Calculated properties

Cs4Te2Cl3 (space group P4/mmm) by r2SCAN+rVV10 → least plasma energy over polarisations 0.00 eV, share of sunlight that a flat surface absorbs 44 %, plasmonic quality −ε1/ε2 at 633 nm 3.49, reflectance at 633 nm 63 %, share of daylight that a film 10 nm thick passes 97 %
Th2Te5 (space group #139) by r2SCAN+rVV10 → least plasma energy over polarisations 0.77 eV, share of sunlight that a flat surface absorbs 51 %, plasmonic quality −ε1/ε2 at 633 nm 0.00, reflectance at 633 nm 41 %
Hg4BClF3 (space group #1) by r2SCAN+rVV10 → least plasma energy over polarisations 0.27 eV, share of sunlight that a flat surface absorbs 57 %, plasmonic quality −ε1/ε2 at 633 nm 2.47, reflectance at 633 nm 41 %
K2BH4 (space group #156) by r2SCAN+rVV10 → least plasma energy over polarisations 0.24 eV, share of sunlight that a flat surface absorbs 57 %, plasmonic quality −ε1/ε2 at 633 nm 0.00, reflectance at 633 nm 41 %, transmittance of daylight through a film 10 nm thick 77 %, contrast of the reflectance between polarisations at 633 nm 14 points
Tl2CdSr (space group #123), wavelength: 532, thickness: 10 by PBEsol → least plasma energy over polarisations 6.82 eV, reflectance at 532 nm 77 %, plasmonic quality −ε1/ε2 at 532 nm 1.70, lightness L* 91, redness a* 0.00, yellowness b* 5
lutetium trihydride (space group #194) by r2SCAN+rVV10 → least plasma energy over polarisations 1.57 eV, share of sunlight that a flat surface absorbs 74 %, plasmonic quality −ε1/ε2 at 633 nm 0.00, reflectance at 633 nm 26 %
TaCaN2 (space group #227), wavelength: 555, thickness: 200 by PBEsol → least plasma energy over polarisations 4.39 eV, ratio of the second-greatest to the greatest of the three principal plasma energies 1, width of the clear window above the lowest plasmon 0.00 eV, reflectance at 555 nm 13 %, plasmonic quality −ε1/ε2 at 555 nm 0.00, lightness L* 50
BiAc2SbO2 (space group #115) by r2SCAN+rVV10 → least plasma energy over polarisations 0.74 eV, share of sunlight that a flat surface absorbs 39 %, plasmonic quality −ε1/ε2 at 633 nm 3.07, reflectance at 633 nm 67 %, transmittance of daylight through a film 10 nm thick 80 %, contrast of the reflectance between polarisations at 633 nm 68 points
ZrW2B4 (space group Immm), wavelength: 633, thickness: 10 by PBEsol → least plasma energy over polarisations 5.39 eV, ratio of the second-greatest to the greatest of the three principal plasma energies 0.98, reflectance at 633 nm 56 %, plasmonic quality −ε1/ε2 at 633 nm 0.00, lightness L* 80, redness a* -2
Cu6NaSe4 (space group #166) by r2SCAN+rVV10 → least plasma energy over polarisations 0.68 eV, share of sunlight that a flat surface absorbs 70 %, plasmonic quality −ε1/ε2 at 633 nm 0.00, reflectance at 633 nm 30 %
Au4ThCs (space group #191), wavelength: 633, thickness: 10 by r²SCAN → least plasma energy over polarisations 0.94 eV, reflectance at 633 nm 50 %, plasmonic quality −ε1/ε2 at 633 nm 0.41, lightness L* 74, redness a* -2, yellowness b* 14
Sn4Mo3Y2 (space group #71), wavelength: 250, thickness: 10 by PBEsol → least plasma energy over polarisations 0.86 eV, ratio of the second-greatest to the greatest of the three principal plasma energies 0.87
Sn6Cu8Li15 (space group #166) by r²SCAN → least plasma energy over polarisations 1.40 eV, share of sunlight that a flat surface absorbs 40 %, plasmonic quality −ε1/ε2 at 633 nm 0.45, reflectance at 633 nm 53 %, transmittance of daylight through a film 10 nm thick 44 %, contrast of the reflectance between polarisations at 633 nm 0 points
Ca4NiAu (space group Pmc21) by r²SCAN → least plasma energy over polarisations 2.91 eV, share of sunlight that a flat surface absorbs 34 %, plasmonic quality −ε1/ε2 at 633 nm 0.91, reflectance at 633 nm 64 %, transmittance of daylight through a film 10 nm thick 48 %, contrast of the reflectance between polarisations at 633 nm 8 points
Rh2IrPt4Cu2 (space group Immm), wavelength: 633, thickness: 10 by PBEsol → least plasma energy over polarisations 3.77 eV, reflectance at 633 nm 76 %, plasmonic quality −ε1/ε2 at 633 nm 0.79, lightness L* 89, redness a* 0.00, yellowness b* 4
Li3Ge (space group #225) by r²SCAN → least plasma energy over polarisations 5.97 eV, share of sunlight that a flat surface absorbs 30 %, plasmonic quality −ε1/ε2 at 555 nm 1.31, reflectance at 555 nm 52 %, transmittance of daylight through a film 10 nm thick 90 %, contrast of the reflectance between polarisations at 555 nm 0 points
Hf2CaS4 (space group #10), wavelength: 633, thickness: 10 by PBEsol → least plasma energy over polarisations 2.02 eV, width of the clear window above the lowest plasmon 0.10 eV, reflectance at 633 nm 14 %, plasmonic quality −ε1/ε2 at 633 nm 0.00, lightness L* 53, redness a* -2
In2Au2MgLi3 (space group #115) by r²SCAN → least plasma energy over polarisations 7.01 eV, share of sunlight that a flat surface absorbs 25 %, plasmonic quality −ε1/ε2 at 633 nm 3.60, reflectance at 633 nm 86 %, transmittance of daylight through a film 10 nm thick 72 %, contrast of the reflectance between polarisations at 633 nm 1 points
AlB2-type titanium diboride (space group #191), wavelength: 633, thickness: 10 by r²SCAN → least plasma energy over polarisations 3.55 eV, reflectance at 633 nm 57 %, plasmonic quality −ε1/ε2 at 633 nm 0.00, lightness L* 79, redness a* 0.00, yellowness b* 5
In2Mg4Cs2P3 (space group #139) by r2SCAN+rVV10 → least plasma energy over polarisations 0.31 eV, share of sunlight that a flat surface absorbs 52 %, plasmonic quality −ε1/ε2 at 633 nm 0.00, reflectance at 633 nm 51 %
NbTaCCl2 (space group #160) by r2SCAN+rVV10 → least plasma energy over polarisations 1.18 eV, share of sunlight that a flat surface absorbs 61 %, plasmonic quality −ε1/ε2 at 633 nm 0.00, reflectance at 633 nm 35 %
MoNbS4 (space group #187) by r²SCAN → least plasma energy over polarisations 0.99 eV, share of sunlight that a flat surface absorbs 67 %, plasmonic quality −ε1/ε2 at 633 nm 0.00, reflectance at 633 nm 32 %, transmittance of daylight through a film 10 nm thick 48 %
Ca3PbF4 (space group P4/mmm) by r2SCAN+rVV10 → least plasma energy over polarisations 0.07 eV, share of sunlight that a flat surface absorbs 44 %, plasmonic quality −ε1/ε2 at 633 nm 1.07, reflectance at 633 nm 66 %
PdBa2O4 (space group #139) by r²SCAN → least plasma energy over polarisations 0.50 eV, share of sunlight that a flat surface absorbs 66 %, transmittance of daylight through a film 200 nm thick 4 %